Computed values

monoclinic HfO2(001) hydroxylated to 7.6 bridged OH groups/nm², C atom (in C4H12HfN2; bonded to 3 H and N; one of 4 alike) of the adsorbed product of the step O-H* + O-Hf(NMe2)3* → (O)2Hf(NMe2)2* + HNMe2 (earlier: Hf(NMe2)4 binds at O-H and loses NMe2 as HNMe2), coverage 0.95 per nm² | HSE06 ΔSCF on r2SCAN+rVV10 geometries (remark: its lab check passed, but had no case like this; the product may have lower forms) | C 1s core-level binding energy (CLBE, from the surface's pre-adsorption vacuum level, aligned to one measured peak): 290.60 eV
ordered Ga0.5Al0.5Sb [P-4m2], Ti_Al, an ordered alloy | r2SCAN+rVV10 with HSE06 band edges (remark: this method missed its lab check) | highest stable defect charge state: 1 e | lowest value of q among the stable charge states: -1 e
ruthenium grain-boundary diffusion along the CSL Σ5 (310)[001] symmetric tilt boundary in face-centred cubic rhodium | PBEsol (remark: the same calculation in r2SCAN missed its lab check; not relaxed in its magnetic state) | segregation energy from the Rh lattice interior, most stable bulk site as reference (negative = stable segregation): -0.09 eV
amorphous oxide of In and Ga in the atomic ratio 1:2, O atom (neighbours Ga at 1.90 Å (which has 4 O), Ga at 2.02 Å (5 O), In at 2.04 Å (4 O); 3.97 Å from the defect) at an O vacancy (charge +2; the missing O was bonded to 3 Ga; nearest metals Ga at 2.1 Å, Ga at 2.4 Å, Ga at 2.5 Å, In at 3.2 Å and Ga at 3.3 Å) | HSE06 on r2SCAN geometries (remark: such values missed their lab check; a learned potential made the glass) | ¹⁷O quadrupolar coupling constant C_Q: 6.38 MHz | asymmetry parameter of the nuclear quadrupole interaction: 0.17
Si3N4/Al0.25Ga0.75N stack with interfaces on the polar Al0.25Ga0.75N faces, Ga atom (bonded to 3 N at 2.01 to 2.03 Å; 1.8 Å from the defect's centre; 5.8 Å into the Al0.25Ga0.75N from the interface at the metal face (0001) of Al0.25Ga0.75N) at an N vacancy (charge 0; spin moment 1 μB; 5.8 Å into the Al0.25Ga0.75N from the interface at the N face (000-1) of Al0.25Ga0.75N) in a stack | PBEsol ΔSCF on HSE06 geometries (remark: atoms' shifts narrowly missed their lab check; one small model of the interface; the mean of any spin-split line) | defect-induced shift in the Ga 2p binding energy of the same atom: -0.67 eV
gas-phase ion-pair formation e⁻ + GaCl3(SMe2) → GaCl2(SMe2)⁺ + Cl⁻ + e⁻ | CCSD(T)//ωB97X-D3(BJ) (remark: not checked against measurements) | reaction threshold energy from thermochemistry at 0 K: 7.36 eV
4H-SiC, P_Si-V_C associate, on the hexagonal site of Si and the quasi-cubic site of C, net spin 1 μB at charge 0 and 0 μB at charge -1 | DD-r2SCAN (remark: such barriers missed their lab check, and real ones can be far lower) | electron capture barrier Eb (classical, CCD, initial charge state q = 0): 0.10 eV | Eb (Marcus), electron capture, q = 0: 0.05 eV | ΔEb for h⁺ capture (Marcus), initial charge state -1: 1.72 eV
breaking of the silicon-oxygen (Si-O) bond of Si(CH2CH2CF3)(OH)2-OSiH3, a cluster model of a low-k film or a silane monolayer, by HF in water, 3 further explicit waters, etchant at 1 mol/L, associative path | ωB97M-V/SMD//B3LYP-D4 (remark: this method missed its lab check) | gas-phase ΔEel part of the activation Gibbs energy at 25 °C: -0.1 kJ mol⁻¹ | continuum solvation correction ΔΔG_solv to the free-energy barrier at 25 °C: -3.9 kJ mol⁻¹ | ZPE correction to the activation free energy at 25 °C: 10.0 kJ mol⁻¹ | thermal enthalpy contribution to the Gibbs free energy of activation at 25 °C: -1.8 kJ mol⁻¹ | −TΔS‡ at 25 °C: 57.7 kJ mol⁻¹